DFT results

1. hydroxylated (101) face of α-cristobalite SiO₂ with 4.9 OH nm⁻² present as single silanols, band of the symmetric C-H stretch of CH3 bonded to N (6 modes per cell) at the reacting site after the step O-H* + Mo(NMe2)4 → O-Mo(NMe2)3* + HNMe2, supercell cross-section 1.6 nm²: DFT-PBEsol (remark: not checked against measurements; the product may have lower forms; rough, from few k-points) infrared intensity per cell, sum of the two in-plane polarizations 370 km/mol